First-principles data

At the DFT (PBEsol) level, rhombohedral MgMo₃N₄ (R3̄m, rhombohedral) shows a ρ(300 K) of 25.6 μΩ-cm. At the r2SCAN meta-GGA level, rhombohedral ordered Rb₀.₅K₀.₅Cu₂Si (R3̄m, rhombohedral) shows a ρ(300 K) of 19.8 μΩ-cm. At the r2SCAN meta-GGA level, cubic YMgCd₂ (Fm3̄m, cubic) shows a ρ(300 K) of 11.0 μΩ-cm. At the r2SCAN meta-GGA level, Pd3In (Pm-3m) shows a ρ(300 K) of 9.9 μΩ-cm. At the r2SCAN meta-GGA level, hexagonal Ti₄AlPN₂ (P6̄m2, hexagonal) shows a ρ(300 K) of 24.9 μΩ-cm. At the r2SCAN meta-GGA level, tetragonal Sc₂MgOs (P4/mmm, tetragonal) shows a ρ(300 K) of 15.6 μΩ-cm. At the DFT (PBEsol) level, trigonal YAl₂C₂ (P3̄m1, trigonal) shows a ρ(300 K) of 12.1 μΩ-cm. At the r2SCAN meta-GGA level, ZrPd2 (I4/mmm) shows a ρ(300 K) of 15.6 μΩ-cm.